[MACE-MPA-0 (machine-learned potential)] AuS2Sr (space group R-3m, rhombohedral) (remark: doubtful: the cell's symmetry or starting geometry may have kept it from a lower structure): atomic volume = 35 Å3/atom
[r²SCAN+D3(BJ)] SSe7V4 (space group P3m1, trigonal), alternating spin-up and spin-down (0001) planes: atomic volume = 20 Å3/atom